First-principles data

Au₆BiSb₃Sn₂ (Amm2) by PET-OMAD-S (machine-learned potential) -> formation energy -0.03 eV per atom
CdHg₄SSeTe₃ (Pm) by r²SCAN -> density 7.232 g/cm³, mean distance to the nearest neighbour 2.718 Å, lattice constant a 7.792 Å, lattice constant b 4.516 Å, lattice constant c 18.56 Å, β of the conventional cell 97.89 °
ordered AlAs₀.₂₅Sb₀.₇₅ (P3m1), (112̄0) facet, 4.3 Å thick by r²SCAN -> ionization potential 5.61 eV
AuIn₃Ni₆Sn₂ (Pmm2) by HSE -> density of states within about 0.4 eV of the Fermi level 0.412 states/eV per atom
NbPd2 (Immm), In substituting for Pd, 1 in 18 by GGA-PBEsol -> density of states within about 0.4 eV of the Fermi level 0.596 states/eV per atom
HfSn2S2Te3Se (P1) by rVV10 -> calculated band gap 0.00 eV
PdTe₈TiZr₂, 2D sheet by OFR2 -> ionization potential 4.72 eV
Ca₂Rh (I4/mcm), (101) facet, 11.5 Å thick by SOGGA (remark: doubtful: it includes the strain energy of another functional's geometry) -> surface energy 0.80 J/m²
Co₉MoTa₂ (P3̄m1), (0001) facet, 12.4 Å thick by GGA-PBEsol -> density of states within about 0.2 eV of the Fermi level 1.265 states/eV per atom
AuCl₃Fr₄ (Cmmm) by HSE -> calculated widest gap near the Fermi level 3.631 eV, calculated gap between filled and empty levels 3.631 eV
AgCaGaMgSe₄ (I4̄) by GGA-PBEsol -> formation energy -0.92 eV per atom
rutile (titanium dioxide), Ir dopant on a Ti site (IrTi), 1 in every 8 substituted by r2SCAN+rVV10 -> net spin moment of the cell 1 μB, largest spin moment on one atom 0.505 μB